DFT results

With DFT (r2SCAN), we obtain for ZnTlGaSe2Te2 (C2) an E_form of -0.5 eV atom⁻¹.
Calculations on MgZn₂Cl₆ (C2/m, #12) with MS-B86bl (remark: doubtful: it includes the strain energy of another functional's geometry) yield an E_form of -1.2 eV atom⁻¹.
Calculations on C₂H₁₀N₂S₅ (P2₁2₁2, #18) with rVV10 yield an E_form of -0.2 eV atom⁻¹.
With r2SCAN+D3(BJ), we obtain for NaLiTlPO4 (I-4) (remark: doubtful: it includes the strain energy of another functional's geometry) an E_form of -2.1 eV atom⁻¹.
With DFT (r2SCAN), we obtain for Ca₄Au₄Si₃Ge (R3, #146) an E_form of -0.6 eV atom⁻¹.
With MACE-MPA-0 (machine-learned potential), we obtain for Ca₂In₆Cd (P3̄m1, #164) an E_form of -0.3 eV atom⁻¹.
Calculations on Sn₂Ge₂Pb₃ (R3m, #160) with MS2 (remark: doubtful: it includes the strain energy of another functional's geometry) yield an E_form of 0.2 eV atom⁻¹.
With hybrid DFT (HSE06), we obtain for ZnGaF5 (Immm) an E_form of -2.6 eV atom⁻¹.